Calculated properties

RPBE//rev-vdW-DF2 predicts that RuH(PF$_{2}$)(PF$_{3}$)$_{2}$(ads) on Ru(0001) (remark: the same calculation in rev-vdW-DF2 missed its lab check) has a formation energy (against Ru(s), HF(g), PH3(g) and H2(g)) of -5.57 eV.
HSE gives N on O's site in amorphous InGaZnO4 (cooled at 3 K/ps) (at an O site originally bonded to Ga at 1.85 Å, Zn at 1.97 Å, Zn at 2.14 Å, In at 2.21 Å, Fermi level at the conduction band minimum, against ½N2 and ½O2) (remark: a learned potential made the glass; not checked against measurements, and a related check on crystals missed; one site in one model) a formation energy (charge -1) of 3.71 eV.
r2SCAN+rVV10//rev-vdW-DF2 predicts that cyclo-CH$_{2}$CH$_{2}$CH$_{2}$CH$_{2}$CH_ads at the Mo(110) surface (remark: the same calculation in rev-vdW-DF2 missed its lab check) has a formation energy (against CH4(g) and H2(g)) of 3.21 eV.
rev-vdW-DF2 gives adsorbed TiCl$_{2}$ on N/Ti-terminated TiN(100) (remark: this method missed its lab check) a formation energy (against Ti(s), HCl(g) and H2(g)) of -3.77 eV.
optB88-vdW//rev-vdW-DF2 gives SiH$_{2}$Cl on Si-terminated tetragonal MoSi$_{2}$(112) at an initial Si adatom coverage of 16.9 × 10¹⁴ cm⁻² (A = 1.24 nm²) (remark: the same calculation in rev-vdW-DF2 missed its lab check on clean surfaces; the surface itself rearranges; the layer rearranges into a lower form than its reference; the layer has a lower arrangement that the search missed) a formation energy (against SiH4(g), HCl(g) and H2(g)) of -1.80 eV.
optB88-vdW//rev-vdW-DF2 gives atomic Rh adsorbed on Rh(211) precovered with 23.4 Si per nm² (1.07 nm² cell) (remark: the same calculation in rev-vdW-DF2 missed its lab check on clean surfaces; the surface itself rearranges; the layer rearranges into a lower form than its reference; an adsorbed state may be short-lived; the layer has a lower arrangement that the search missed) a formation energy (against Rh(s)) of -1.33 eV and a change in adsorption energy from the clean surface (positive if weaker) of -1.71 eV.
HISS predicts that near-interface V_Si in a SiO$_{2}$/Si$_{0.75}$Ge$_{0.25}$(001) stack (Si$_{0.75}$Ge$_{0.25}$ strained to Si) (0.6 Å into the Si0.75Ge0.25 from interface 2, at a site bonded to 2 O + 2 Si, Fermi level at the VBM of Si0.75Ge0.25, against Si) (remark: one site in one model; includes a wider rearrangement of the stack; not converged with the cell's size; not checked against measurements) has a formation energy (charge +1) of 2.37 eV, a formation energy (charge 0) of 2.55 eV, a formation energy (charge -1) of 4.47 eV and a formation energy (charge -2) of 5.58 eV.
HSE06 (relaxed in HSE06) predicts that the molecular O$_{2}$ interstitial defect in amorphous InGaO (In/Ga = 3/1) (void-adjacent site where it sits as triplet O$_{2}$ in charge state 0, neither O bonded to a metal, E$_{F}$ at the CBM, relative to O$_{2}$ gas) (remark: a learned potential made the glass; not checked against measurements, and a related check on crystals missed; without dispersion; one site in one model) has a formation energy (charge 0) of 1.32 eV, a formation energy (charge -1) of 1.11 eV and a formation energy (charge -2) of 0.66 eV.
RPBE//rev-vdW-DF2 gives Al(acac)Cl adsorbed on Al/Ni-terminated NiAl(110) (acac: acetylacetonate) (remark: the same calculation in rev-vdW-DF2 missed its lab check) a formation energy (against Al(s), CH4(g), H2O(g), HCl(g) and H2(g)) of 3.15 eV.
HSE predicts that the F-for-O substitution in amorphous Ga-Zn oxide with 1 Ga to every 5 Zn (in place of an O atom that was bonded to Ga at 1.80 and 1.82 Å and Zn at 1.96 Å, Fermi level at the bottom of the conduction band, with 1/2 F$_{2}$ and 1/2 O$_{2}$ as references) (remark: a learned potential made the glass; not checked against measurements; one site in one model; a lower form of another sort isn't counted) has a formation energy (charge +1) of 0.29 eV.
rev-vdW-DF2 predicts that SiCl2I adsorbed on Si-terminated ZrSi2(021) (axes c < a < b) (remark: this method missed its lab check) has a formation energy (against HCl(g), SiH4(g), HI(g) and H2(g)) of -3.51 eV.
rev-vdW-DF2 gives adsorbed PF on Al/Co-terminated CoAl(110) (remark: this method missed its lab check) a formation energy (against HF(g), PH3(g) and H2(g)) of -2.01 eV.
r2SCAN+rVV10//rev-vdW-DF2 gives atomic oxygen adsorbed on iridium (111) with CH$_{2}$CHCH$_{2}$ preadsorbed at 1.9 per nm² (A = 1.03 nm²) (remark: the same calculation in rev-vdW-DF2 missed its lab check on clean surfaces) a formation energy (against H2O(g) and H2(g)) of 0.45 eV and a change in adsorption energy from the clean surface (positive if weaker) of 0.03 eV.
rev-vdW-DF2 gives SiHF$_{2}$* on Si-terminated TiSi$_{2}$(021) (C49 phase, cell with a < c < b) (remark: this method missed its lab check) a formation energy (against HF(g), SiH4(g) and H2(g)) of -3.19 eV.